Computed values

Calculations on Li4PtHfO6 (C2) with r2SCAN meta-GGA yield a mean Bader basin volume (Li) of 3.0 Å³, a mean Bader basin volume (Pt) of 12.4 Å³, a mean Bader basin volume (Hf) of 9.7 Å³ and a mean Bader basin volume (O) of 13.4 Å³.

With r2SCAN meta-GGA, we obtain for U3Ru4Al12 (P6_3/mmc) a mean Bader basin volume (U) of 22.1 Å³, a mean Bader basin volume (Ru) of 33.1 Å³ and a mean Bader basin volume (Al) of 9.9 Å³.

With r2SCAN meta-GGA, we obtain for Sc5Mg4 (P6_3/mcm) a mean Bader basin volume (Sc) of 19.7 Å³ and a mean Bader basin volume (Mg) of 23.0 Å³.

Calculations on Y4PSe3 (Cmmm) with r2SCAN meta-GGA yield a mean Bader basin volume (Y) of 15.9 Å³, a mean Bader basin volume (P) of 30.7 Å³ and a mean Bader basin volume (Se) of 32.0 Å³.

Calculations on Ba6InGe2 (Immm) with r2SCAN meta-GGA yield a mean Bader basin volume (Ba) of 37.6 Å³, a mean Bader basin volume (In) of 66.6 Å³ and a mean Bader basin volume (Ge) of 43.4 Å³.

Calculations on C30H18N10PtS6 (P-1) with r2SCAN+rVV10 yield a mean Bader basin volume (Pt) of 16.0 Å³, a mean Bader basin volume (C) of 10.2 Å³, a mean Bader basin volume (N) of 18.6 Å³, a mean Bader basin volume (H) of 5.8 Å³ and a mean Bader basin volume (S) of 24.7 Å³.

Calculations on Sr8Sb5Te (I-4) with r2SCAN+rVV10 yield a mean Bader basin volume (Sr) of 21.4 Å³, a mean Bader basin volume (Sb) of 53.8 Å³ and a mean Bader basin volume (Te) of 51.2 Å³.

Calculations on Y2Ni3RhSi4 (P-4m2) with r2SCAN meta-GGA yield a mean Bader basin volume (Y) of 14.2 Å³, a mean Bader basin volume (Ni) of 14.7 Å³, a mean Bader basin volume (Rh) of 19.4 Å³ and a mean Bader basin volume (Si) of 14.5 Å³.

Calculations on Ti2Pt2InAl (P-6m2) with r2SCAN meta-GGA yield a mean Bader basin volume (Ti) of 11.0 Å³, a mean Bader basin volume (Pt) of 26.3 Å³, a mean Bader basin volume (In) of 16.0 Å³ and a mean Bader basin volume (Al) of 8.0 Å³.

With r2SCAN meta-GGA, we obtain for Ta2O5 (Cmcm) a mean Bader basin volume (Ta) of 9.6 Å³ and a mean Bader basin volume (O) of 15.6 Å³.

Calculations on Ti5TaAl2 (Pbam) with r2SCAN meta-GGA yield a mean Bader basin volume (Ti) of 13.6 Å³, a mean Bader basin volume (Ta) of 24.7 Å³ and a mean Bader basin volume (Al) of 20.1 Å³.

With r2SCAN+rVV10, we obtain for BaPtAgSb2 (P4/nmm) a mean Bader basin volume (Ba) of 26.1 Å³, a mean Bader basin volume (Pt) of 25.4 Å³, a mean Bader basin volume (Ag) of 22.4 Å³ and a mean Bader basin volume (Sb) of 26.1 Å³.

With r2SCAN+rVV10, we obtain for C14H16Cl2GaNP2S2 (P-1) a mean Bader basin volume (Cl) of 34.0 Å³.

With r2SCAN meta-GGA, we obtain for La3ScNi8 (R3m) a mean Bader basin volume (La) of 19.3 Å³, a mean Bader basin volume (Sc) of 11.2 Å³ and a mean Bader basin volume (Ni) of 14.7 Å³.

With r2SCAN meta-GGA, we obtain for EuGaGe (P6_3/mmc) a mean Bader basin volume (Eu) of 20.9 Å³, a mean Bader basin volume (Ga) of 21.1 Å³ and a mean Bader basin volume (Ge) of 27.3 Å³.

With r2SCAN meta-GGA, we obtain for Li2BeGeO4 (I-4) a mean Bader basin volume (Li) of 3.0 Å³, a mean Bader basin volume (Be) of 1.4 Å³, a mean Bader basin volume (Ge) of 7.7 Å³ and a mean Bader basin volume (O) of 14.8 Å³.